Computed values

According to r²SCAN, Ni3Pt5 (space group P4/mmm, tetragonal) has a log moment slope with log volume of 0.71 and a hydrostatic bulk modulus of 241 GPa.
According to HSE06, NiTa8Se8 (space group Pnma) has a calculated band gap of 0.00 eV.
At the r²SCAN level, PdCuAu (space group Cmcm) shows a states at the Fermi level per eV per atom of its element (Pd 4d) of 0.27, a states at the Fermi level per eV per atom of its element (Cu 3d) of 0.12 and a states at the Fermi level per eV per atom of its element (Au 5d) of 0.087.
At the r²SCAN+rVV10 shifted to the HSE06 gap level, RbMg2Cd2As3 (space group R-3m, rhombohedral) shows a refractive index at 589 nm (across c) of 3.30 and a refractive index at 589 nm (along c) of 3.26.
According to r²SCAN, RhPdPtSn (space group F-43m, cubic) has a states at Fermi level with spin-orbit coupling of 0.37 per eV per atom.
At the r²SCAN+rVV10 level, CsCd4Sb3 (space group P4/mmm, tetragonal) shows a calculated band gap of 0.00 eV.
According to HSE06, AgInF5 (space group Immm, orthorhombic) has a calculated band gap of 2.67 eV.
At the r²SCAN level, Sr2CuZn3Ge4 (space group P-4m2, tetragonal) shows a volume of 19.7 Å³ per atom.
According to r²SCAN, GdAuAl4Ge2 (space group R-3m) has a net moment of 0.89 μB per atom.
According to r²SCAN, Sr3V2H2O5 (space group Immm, orthorhombic) has a mean Bader basin volume (Sr) of 16.0 Å³, a mean Bader basin volume (V) of 8.4 Å³, a mean Bader basin volume (O) of 13.6 Å³ and a mean Bader basin volume (H) of 7.2 Å³.
At the r²SCAN+U level, monoclinic bismuth chromite shows a hole mass (at 33° from the normal to the ab plane) of 2.1 m_e, a hole mass (along b) of 2.7 m_e and a hole mass (at 33° from a) of 8.0 m_e.
According to HSE06, CeCdAsN (space group P4/nmm, tetragonal) has a calculated band gap of 0.82 eV.
At the r²SCAN level, BaCuMnSe3 (space group Cmcm, orthorhombic) shows a magnetisation of 0.33 T and a spin polarisation at Fermi level of 89 %.
According to r²SCAN, Ca2Pd5Zn2In (space group P4/mbm) has a resistivity times mean free path along worst axis of 25.9 ×10⁻¹⁶ Ω m².
According to r²SCAN, Ra3ZnGe2O8 (space group P-3m1) has a hole mass (in the ab plane) of 7.1 m_e and a hole mass (along c) of 2.2 m_e.
According to r²SCAN, LiMg2Rh (space group Fm-3m, cubic) has an absorption of a small sphere in water (400 to 700 nm) of 24 μm²/μm³ and an absorption of a small sphere in water (700 to 1350 nm) of 4.9 μm²/μm³.
At the r²SCAN level, HfTiN (space group C2/m) shows a quadrupole coupling size (Ti) of 3.55 MHz, a highest NQR line (Ti) of 0.754 MHz, a field gradient Vzz (N) of -0.27 ×10²¹ V/m², a field gradient's asymmetry (N) of 0.62, a quadrupole coupling size (N) of 0.134 MHz and a highest NQR line (N) of 0.122 MHz.
According to r²SCAN, SrNiRhAs2 (space group P4/nmm) has a calculated band gap of 0.00 eV.
According to r²SCAN, Y4Ge5Si2 (space group P2/m) has a shear modulus of 47.1 GPa, a Young's modulus of 119 GPa, a Poisson ratio of 0.26, a density of 5.61 g/cm³, a hydrostatic bulk modulus of 82.1 GPa and a universal anisotropy index of 0.42.
At the r²SCAN shifted to the HSE06 gap level, Tl3VO4 (space group Imm2) shows an onset of direct absorption at 1 per μm of 3.58 eV, a calculated onset above band gap of 0.21 eV, an onset of direct absorption at 10 per μm of 3.79 eV, a direct absorption at 589 nm of 0.00 per μm and an efficiency of an ideal solar cell 0.5 μm thick by direct absorption of 0.9 %.
At the r²SCAN+rVV10 shifted to the HSE06 gap level, K2Ba2O3 (space group C2/m, monoclinic) shows a refractive index at 589 nm (along b) of 1.83, a refractive index at 589 nm (at 35° from a) of 1.84 and a refractive index at 589 nm (at 51° from c) of 2.05.
At the r²SCAN level, CsRb2AcF6 (space group C2/m, monoclinic) shows a volume of 25.3 Å³ per atom.
According to r²SCAN + spin-orbit coupling, C10H18I2O4Sn (space group C2/c, monoclinic) has a valence spin splitting of 0.00 meV, a valence spin splitting coefficient α of 0.00 eV Å, a conduction spin splitting of 0.00 meV and a conduction spin splitting coefficient α of 0.00 eV Å.
According to r²SCAN, SrPt2Au10 (space group Fmmm, orthorhombic) has a permittivity at 633 nm (ε1) of -5.6 and a permittivity at 633 nm (ε2) of 17.